{"compound": "Hg3Cd8TcTe8Se4", "space_group": "Cm", "system": "(130) surface", "method": "r2SCAN+rVV10", "surface energy [J/m^2]": 0.3}